First-principles data

r2SCAN run on Sr3Au5 (Cmcm) finished: mean Bader basin volume V_Bader of Sr = 19.7 Å^3, mean Bader basin volume V_Bader of Au = 30.3 Å^3
r2SCAN run on VCrB4 (Immm) finished: mean Bader basin volume V_Bader of V = 8.1 Å^3, mean Bader basin volume V_Bader of Cr = 8.4 Å^3, mean Bader basin volume V_Bader of B = 7.7 Å^3
r²SCAN+U run on MnTeO3 (Pnma) finished: mean Bader basin volume V_Bader of Mn = 10.3 Å^3, mean Bader basin volume V_Bader of Te = 15.5 Å^3, mean Bader basin volume V_Bader of O = 13.3 Å^3
r2SCAN run on Ba(O2)3 (C2/c) finished: mean Bader basin volume V_Bader of Ba = 23.5 Å^3, mean Bader basin volume V_Bader of O = 15.6 Å^3
r2SCAN run on Ag2Au3Zn6 (Cmmm) finished: mean Bader basin volume V_Bader of Ag = 16.7 Å^3, mean Bader basin volume V_Bader of Au = 21.4 Å^3, mean Bader basin volume V_Bader of Zn = 13.4 Å^3
r2SCAN run on Ca2SnSbN (P4/mmm) finished: mean Bader basin volume V_Bader of Ca = 13.7 Å^3, mean Bader basin volume V_Bader of Sn = 26.0 Å^3, mean Bader basin volume V_Bader of Sb = 42.4 Å^3, mean Bader basin volume V_Bader of N = 16.2 Å^3
r²SCAN+rVV10 run on KAgSnBr6 (P-31c) finished: mean Bader basin volume V_Bader of K = 21.9 Å^3, mean Bader basin volume V_Bader of Ag = 20.2 Å^3, mean Bader basin volume V_Bader of Sn = 14.7 Å^3, mean Bader basin volume V_Bader of Br = 39.2 Å^3
r2SCAN run on Pt2CuGe (Fmmm) finished: mean Bader basin volume V_Bader of Pt = 17.3 Å^3, mean Bader basin volume V_Bader of Cu = 10.4 Å^3, mean Bader basin volume V_Bader of Ge = 12.0 Å^3
r2SCAN run on Sc3Se2S2 (C2/m) finished: mean Bader basin volume V_Bader of Sc = 10.6 Å^3, mean Bader basin volume V_Bader of Se = 31.4 Å^3, mean Bader basin volume V_Bader of S = 28.8 Å^3
r²SCAN+rVV10 run on Rb2LiAsI6 (I4) finished: mean Bader basin volume V_Bader of Rb = 30.9 Å^3, mean Bader basin volume V_Bader of Li = 4.2 Å^3, mean Bader basin volume V_Bader of As = 18.3 Å^3, mean Bader basin volume V_Bader of I = 49.4 Å^3
r²SCAN+U run on Co2Mn3Sn(PO4)6 (P1) finished: mean Bader basin volume V_Bader of Co = 10.9 Å^3, mean Bader basin volume V_Bader of Mn = 7.3 Å^3, mean Bader basin volume V_Bader of Sn = 9.6 Å^3, mean Bader basin volume V_Bader of P = 2.8 Å^3, mean Bader basin volume V_Bader of O = 14.9 Å^3
r2SCAN run on Lu3IrO7 (P2_1/m) finished: mean Bader basin volume V_Bader of Lu = 11.8 Å^3, mean Bader basin volume V_Bader of Ir = 11.4 Å^3, mean Bader basin volume V_Bader of O = 12.5 Å^3